- Y6Ru5Ag (Immm), (001) surface, 21.5 Å film: r2SCAN work function 3.59 eV
- ZnSnF6(10-10) surface (R-3, #148), 7.6 Å film: HSE06 electron affinity 5.77 eV
- InCdBr3 (Pnma), Te substituting for Br (2-fold site), 1 in 24: PBEsol substitution energy 1.92 eV
- Zr2RhNiCu2In2 (P-4m2): HSE06 density of states within about 0.4 eV of the Fermi level 0.448 states/eV per atom
- Cd5S2Se2Te(010) surface (Cm, #8), 6.4 Å film: r2SCAN electron affinity 3.90 eV
- W2B (I4/mcm), Ge substituting for W, 1 in 16: vdW-DF-cx (remark: doubtful: it includes the strain energy of another functional's geometry) substitution energy 1.96 eV
- Bi5SbS3Te6, neutral S-site vacancy (V_S) (site 1 of 3) in a sheet, 30-atom cell: HSE03 (remark: doubtful: the cells may differ in a second way, such as a distortion that only some of them made, so their differences needn't come from the stated change) electron affinity 4.13 eV
- La3Rh2CuIn3 (P31m, #157), neutral La-on-In antisite (La_In), 27-atom cell: r²SCAN+rVV10 density of states within about 0.4 eV of the Fermi level 0.602 states/eV per atom